First-principles data

At the B3LYP-D4/C-PCM level, the aqueous species Si(OH)₃–CH₃ (reactant state, dash marks the bond to be attacked) shows a Si-C distance (bond to the leaving group) of 1.842 Å.

According to PBE0-D3(BJ), gaseous Si(nPr)Cl3 has a Si-C distance (centre to ligand) of 1.847 Å, a Si-Cl distance (centre to ligand) of 2.042 Å, an intrinsic atomic orbital charge on the central Si of 1.16 e and a Bader charge on the central Si of 2.90 e.

At the ωB97X-D3(BJ) level, gaseous SiMe2(OSiH3)⁺ (singlet, cation of: dimethyl(siloxo)silicon) shows a Si-C distance (center to ligand) of 1.820 Å, a Si-O distance (center to ligand) of 1.564 Å, a C-Si-C angle (at the central atom) of 123 degrees, a smallest C-Si-O angle (at the central atom) of 117 degrees and a largest C-Si-O angle (at the central atom) of 120 degrees.

According to B3LYP-D4/C-PCM, the second transition state in the aqueous cleavage of the Si-C bond of SiF3-CH3 (a cluster model of a low-k organosilicate) by OH⁻ (no further explicit waters, etchant at 1 mol/L, associative path; at this point: Si-C breaks and H transfer) has a Si-C distance (bond to the leaving group) of 2.349 Å and a magnitude of the imaginary frequency of 1644 cm-1.

According to B3LYP-D4/C-PCM, the transition state in the aqueous cleavage of the Si-C bond of Si(OH)3-CH2Cl (a cluster model of a low-k film, as made or after a plasma) by acid hydrolysis with H3O⁺ (3 further explicit waters, etchant at 1 mol/L, direct path with no adduct; at this point: Si-O forms, Si-C breaks and 2 H transfers) has a Si-C distance (bond to the leaving group) of 2.299 Å, a magnitude of the imaginary frequency of 1324 cm-1, a Si-O distance (forming bond) of 1.834 Å and an angle between the forming bond and the bond to the leaving group of 174 degrees.

According to B3LYP-D4/C-PCM, the first transition state in the aqueous cleavage of the Si-C bond of Si(OH)3-CH2CH2SiH3 (a cluster model of SiC or SiCO) by F⁻ (3 further explicit waters, etchant at 1 mol/L, associative path; at this point: Si-F forms) has a Si-C distance (bond to the leaving group) of 1.866 Å, a magnitude of the imaginary frequency of 164 cm-1, a Si-F distance (forming bond) of 2.268 Å and an angle between the forming bond and the bond to the leaving group of 85 degrees.

According to ωB97X-D3(BJ), gaseous SiMe(OH)⁺ (doublet, cation of: hydroxo(methyl)silicon) has a Si-C distance of 1.852 Å, a Si-O distance of 1.581 Å and a C-Si-O angle of 114 degrees.

At the ωB97X-D3(BJ) level, gaseous SiMe2Cl (name: chlorodimethylsilicon) shows a Si-C distance (center to ligand) of 1.872 Å, a Si-Cl distance of 2.073 Å, a C-Si-C angle of 112 degrees and a C-Si-Cl angle of 108 degrees.

According to B3LYP-D4/C-PCM, the second intermediate in the aqueous cleavage of the Si-C bond of SiF3-CH(SiH3)2 (a cluster model of SiC or SiCO) by HF2⁻ (3 further explicit waters, etchant at 1 mol/L, associative path; at this point: adduct) has a Si-C distance (bond to the leaving group) of 1.946 Å.

At the B3LYP-D4/C-PCM level, the first intermediate in the aqueous cleavage of the Si-C bond of Si(OH)3-CH2SiH3 (a cluster model of SiC or SiCO) by acid hydrolysis with H3O⁺ (3 further explicit waters, etchant at 1 mol/L, dissociative path; at this point: with the bond whole) shows a Si-C distance (bond to the leaving group) of 2.174 Å.

According to PBE0-D3(BJ), gaseous Si(iPr)(NMe2)3 has a Si-C distance (centre to ligand) of 1.888 Å, a Si-N distance (centre to ligand) of 1.730 Å, an intrinsic atomic orbital charge on the central Si of 1.39 e and a Bader charge on the central Si of 3.06 e.

At the ωB97X-D3(BJ) level, gaseous SiEt2Cl2⁻ (doublet, anion of: dichlorodiethylsilane) (remark: the ion is at best metastable) shows a Si-C distance (center to ligand) of 1.896 Å, a Si-Cl distance (center to ligand) of 2.327 Å, a C-Si-C angle of 108 degrees, a C-Si-Cl angle of 96 degrees and a Cl-Si-Cl angle of 159 degrees.

According to ωB97X-D3(BJ), the transition state of the gas-phase reaction Hf(CH3)2Cp2 + cyclo[CH2SiH2CH2SiH2] → Hf(CH2SiH2CH2SiH2(cyclo[CHCHCHCHCH]))(CH3)2Cp (singlet path; second reactant: a molecular model of a carbosilane ring of two Si; surface modeled: a low-k organosilicate) (remark: another of the model's groups binds in the highest saddle, which may lie too low) has a Si-C distance (forming bond) of 2.39 Å and a Si-C Mayer bond order (forming bond) of 0.30.

At the B3LYP-D4/C-PCM level, the second transition state in the aqueous cleavage of the Si-C bond of Si(OH)F2-CH2SiH3 (a cluster model of SiC or SiCO) by HF2⁻ (3 further explicit waters, etchant at 1 mol/L, associative path; at this point: Si-O breaks and H transfer) shows a Si-C distance (bond to the leaving group) of 1.870 Å and a magnitude of the imaginary frequency of 94 cm-1.

At the B3LYP-D4/C-PCM level, the first transition state in the aqueous cleavage of the Si-C bond of Si(OH)2F-CH3 (a cluster model of a low-k organosilicate) by OH⁻ (3 further explicit waters, etchant at 1 mol/L, associative path; at this point: Si-O forms and H transfer) shows a Si-C distance (bond to the leaving group) of 1.856 Å, a magnitude of the imaginary frequency of 134 cm-1, a Si-O distance (forming bond) of 2.469 Å and an angle between the forming bond and the bond to the leaving group of 84 degrees.

At the B3LYP-D4/C-PCM level, the intermediate in the aqueous cleavage of the Si-C bond of Si(OH)3-CH3 (a cluster model of a low-k organosilicate) by F⁻ with NH4⁺ (3 further explicit waters, etchant at 1 mol/L, its parts already together, associative path; at this point: adduct) shows a Si-C distance (bond to the leaving group) of 1.876 Å, a Si-F distance (new bond) of 1.856 Å and an angle between the new bond and the bond to the leaving group of 89 degrees.